Simulation summary

At the r²SCAN level, Sc3Cu2Ga in P-3m1, trigonal shows an electrons per atom (filled shells, Ga 4p) of 2.9 and a band centre from the Fermi level (filled shells, Ga 4p) of -2.26 eV.

At the r²SCAN level, Ba2Au6Si3 in P-62m (remark: metallic, and in good metals electrons carry most of the heat) shows a bulk over shear modulus of 3.64, a longitudinal sound speed of 3.16 km/s, a transverse sound speed of 1.41 km/s, a mean sound speed of 1.60 km/s, a Debye temperature of 169 K and a minimum lattice thermal conductivity of 0.42 W/(m K).